When unstrained Ca (Fm-3m) is measured, the resistivity is 3.42 μΩ cm (298 K). PBEsol gives fcc Ca (Fm-3m) (+2% biaxial strain in the (111) plane, other dimensions held) (remark: doubtful) a c-axis resistivity due to electron-phonon scattering at 300 K of 8.932 micro-ohm cm and an electron-phonon coupling parameter of 0.139.
PBEsol predicts that ordered Ta0.5Nb0.5Ag (#123) (remark: doubtful) has a c-axis resistivity due to electron-phonon scattering at 300 K of 29.75 micro-ohm cm and an electron-phonon coupling parameter of 0.660.
When unstrained HfB2 (P6/mmm) is measured, the resistivity is 10 μΩ cm. PBEsol gives AlB2-type HfB2 (P6/mmm) (-2.4% uniaxial strain along [0001]) (remark: doubtful) a c-axis resistivity due to electron-phonon scattering at 300 K of 5.521 micro-ohm cm.
In the lab, unstrained Zr (P63/mmc) shows an electron–phonon coupling constant of 0.41 (empirical value). In the lab, unstrained Zr (α hcp, P63/mmc) shows a resistivity of 40 μΩ cm. PBEsol gives hexagonal close-packed Zr (+2% biaxial strain in the (0001) plane) a c-axis resistivity due to electron-phonon scattering at 300 K of 49.80 micro-ohm cm, an electron-phonon coupling parameter of 0.694 and a mean free path le of conduction electrons at 300 K of 2.948 nm.